Calculated properties

Compound; Space group; Method; Atomic volume [A^3/atom]
Cr2Zr3C2N3; #107; r2SCAN; 11.4